Computed values

Ta (110) deposited on TlSe (110) / r2SCAN+rVV10 / d_min (film–substrate): 2.54 Å / potential step due to the interface dipole: 1.14 eV
AlInP₂ (001) [zincblende (100)] with a Ca₂ZnN₂ (001) overlayer / r2SCAN+rVV10 with HSE06 band edges / valence-band edge of Ca₂ZnN₂ above that of AlInP₂: 0.226 eV / conduction-band edge of Ca₂ZnN₂ above that of AlInP₂: -0.362 eV